Simulation summary

Formula & Space group & Method & Resistivity of a square wire of width 8 nm at room temperature [μΩ-cm] \\
\hline
rhenium osmium boride Re2OsB6 & P6_3/mmc & GGA-PBEsol & 9.7 \\
Sc8N7 & Fm-3m & GGA-PBEsol & 51.7 \\